With r²SCAN+rVV10 shifted to the HSE06 gap, we obtain for NpNa2SbTe4 [P2/m, No. 10] a calculated onset above band gap of 0.53 eV, an onset of direct absorption at 10 per μm of 2.42 eV, a direct absorption at 589 nm of 3.1 per μm and an efficiency of an ideal solar cell 0.5 μm thick by direct absorption of 18.1 %.

With r²SCAN+U shifted to the HSE06 gap, we obtain for W4MgSr6O18 [P1, No. 1] a calculated onset above band gap of 0.07 eV, an onset of direct absorption at 10 per μm of 4.55 eV, a direct absorption at 589 nm of 0.18 per μm and an efficiency of an ideal solar cell 0.5 μm thick by direct absorption of 13.8 %.

Calculations on Tl3AtBr2 [Immm] with r²SCAN+rVV10 shifted to the HSE06 gap yield a calculated onset above band gap of 0.14 eV, an onset of direct absorption at 10 per μm of 3.28 eV, a direct absorption at 589 nm of 0.00 per μm and an efficiency of an ideal solar cell 0.5 μm thick by direct absorption of 13.6 %.

Calculations on BeLiP [P4/nmm, No. 129] with r²SCAN shifted to the HSE06 gap yield a calculated onset above band gap of 1.27 eV, an onset of direct absorption at 10 per μm of 3.87 eV, a direct absorption at 589 nm of 0.00 per μm and an efficiency of an ideal solar cell 0.5 μm thick by direct absorption of 3.5 %.

With r²SCAN+rVV10 shifted to the HSE06 gap, we obtain for ScNaBr3 [P-1, No. 2] a calculated onset above band gap of 0.03 eV and an onset of direct absorption at 10 per μm of 1.20 eV.

Calculations on PaLiCsS3 [Cmcm, No. 63] with r²SCAN+rVV10 shifted to the HSE06 gap yield a calculated onset above band gap of 0.02 eV, an onset of direct absorption at 10 per μm of 4.90 eV, a direct absorption at 589 nm of 0.00 per μm and an efficiency of an ideal solar cell 0.5 μm thick by direct absorption of 12.6 %.

Calculations on Ag2NaSeCl8 [P2/m, No. 10] with r²SCAN+rVV10 shifted to the HSE06 gap yield a calculated onset above band gap of 0.04 eV, an onset of direct absorption at 10 per μm of 0.53 eV, a direct absorption at 589 nm of 17 per μm and an efficiency of an ideal solar cell 0.5 μm thick by direct absorption of 11.5 %.

Calculations on WAc2LiO6 [P2_1/c, No. 14] with r²SCAN+U shifted to the HSE06 gap yield a calculated onset above band gap of 0.11 eV, an onset of direct absorption at 10 per μm of 4.28 eV, a direct absorption at 589 nm of 0.90 per μm and an efficiency of an ideal solar cell 0.5 μm thick by direct absorption of 16.9 %.

Calculations on PaFeBiO5 [C2/c, No. 15] with r²SCAN+U shifted to the HSE06 gap yield a calculated onset above band gap of 0.13 eV, an onset of direct absorption at 10 per μm of 3.76 eV, a direct absorption at 589 nm of 0.00 per μm and an efficiency of an ideal solar cell 0.5 μm thick by direct absorption of 11.0 %.

Calculations on W2MoSe4S2 [P3m1] with r²SCAN+rVV10 shifted to the HSE06 gap yield a calculated onset above band gap of 0.79 eV, an onset of direct absorption at 10 per μm of 2.17 eV, a direct absorption at 589 nm of 8.7 per μm and an efficiency of an ideal solar cell 0.5 μm thick by direct absorption of 13.2 %.

With r²SCAN+rVV10 shifted to the HSE06 gap, we obtain for TaRb2Br4Cl2 [C2/m, No. 12] a calculated onset above band gap of 0.05 eV, an onset of direct absorption at 10 per μm of 2.69 eV, a direct absorption at 589 nm of 0.49 per μm and an efficiency of an ideal solar cell 0.5 μm thick by direct absorption of 14.4 %.

With r²SCAN+rVV10 shifted to the HSE06 gap, we obtain for Al2HgTe3Se [P1, No. 1] a calculated onset above band gap of 0.09 eV, an onset of direct absorption at 10 per μm of 2.73 eV, a direct absorption at 589 nm of 1.4 per μm and an efficiency of an ideal solar cell 0.5 μm thick by direct absorption of 20.1 %.

Calculations on CuMn3Br8 [C2/m] with r²SCAN+U+rVV10 shifted to the HSE06 gap yield a calculated onset above band gap of 0.31 eV, an onset of direct absorption at 10 per μm of 2.27 eV, a direct absorption at 589 nm of 4.3 per μm and an efficiency of an ideal solar cell 0.5 μm thick by direct absorption of 25.2 %.

Calculations on PaCr2SrO8 [I-4m2, No. 119] with r²SCAN+U shifted to the HSE06 gap yield a calculated onset above band gap of 1.30 eV, an onset of direct absorption at 10 per μm of 3.46 eV, a direct absorption at 589 nm of 0.00 per μm and an efficiency of an ideal solar cell 0.5 μm thick by direct absorption of 1.6 %.

Calculations on Sc2MnSe2S2 [Cm, No. 8] with r²SCAN shifted to the HSE06 gap yield a calculated onset above band gap of 0.33 eV, an onset of direct absorption at 10 per μm of 2.69 eV, a direct absorption at 589 nm of 1.0 per μm and an efficiency of an ideal solar cell 0.5 μm thick by direct absorption of 17.9 %.

With r²SCAN+rVV10 shifted to the HSE06 gap, we obtain for Pu2InCl6 [P-31m, No. 162] a calculated onset above band gap of 0.00 eV, an onset of direct absorption at 10 per μm of 0.68 eV and a direct absorption at 589 nm of 0.90 per μm.

Calculations on Na3TlPa2Se6 [C2/m] with r²SCAN+rVV10 shifted to the HSE06 gap yield a calculated onset above band gap of 0.47 eV, an onset of direct absorption at 10 per μm of 3.52 eV, a direct absorption at 589 nm of 1.8 per μm and an efficiency of an ideal solar cell 0.5 μm thick by direct absorption of 14.9 %.

Calculations on Tl2TeI4Cl2 [C2/m, No. 12] with r²SCAN+rVV10 shifted to the HSE06 gap yield a calculated onset above band gap of 0.25 eV, an onset of direct absorption at 10 per μm of 2.47 eV, a direct absorption at 589 nm of 0.00 per μm and an efficiency of an ideal solar cell 0.5 μm thick by direct absorption of 14.1 %.

Calculations on HgAs2S4 [C2/m] with r²SCAN+rVV10 shifted to the HSE06 gap yield a calculated onset above band gap of 0.38 eV, an onset of direct absorption at 10 per μm of 2.50 eV, a direct absorption at 589 nm of 0.018 per μm and an efficiency of an ideal solar cell 0.5 μm thick by direct absorption of 12.8 %.

With r²SCAN shifted to the HSE06 gap, we obtain for PdNa2S2 [Immm, No. 71] a calculated onset above band gap of 0.80 eV, an onset of direct absorption at 10 per μm of 2.48 eV, a direct absorption at 589 nm of 0.00 per μm and an efficiency of an ideal solar cell 0.5 μm thick by direct absorption of 8.8 %.

With r²SCAN+U shifted to the HSE06 gap, we obtain for Ni9O10 [P-1, No. 2] a calculated onset above band gap of 0.17 eV, an onset of direct absorption at 10 per μm of 2.27 eV, a direct absorption at 589 nm of 5.5 per μm and an efficiency of an ideal solar cell 0.5 μm thick by direct absorption of 20.3 %.

Calculations on InGdI [P-3m1, No. 164] with r²SCAN+rVV10 shifted to the HSE06 gap yield a calculated onset above band gap of 0.29 eV, an onset of direct absorption at 10 per μm of 1.18 eV, a direct absorption at 589 nm of 47 per μm and an efficiency of an ideal solar cell 0.5 μm thick by direct absorption of 1.0 %.

Calculations on HfCs2Se3 [Cmcm, No. 63] with r²SCAN+rVV10 shifted to the HSE06 gap yield a calculated onset above band gap of 0.00 eV, an onset of direct absorption at 10 per μm of 2.50 eV, a direct absorption at 589 nm of 0.00 per μm and an efficiency of an ideal solar cell 0.5 μm thick by direct absorption of 14.7 %.

With r²SCAN+rVV10 shifted to the HSE06 gap, we obtain for SnS [P4/nmm, No. 129] a calculated onset above band gap of 0.07 eV, an onset of direct absorption at 10 per μm of 1.88 eV, a direct absorption at 589 nm of 17 per μm and an efficiency of an ideal solar cell 0.5 μm thick by direct absorption of 28.9 %.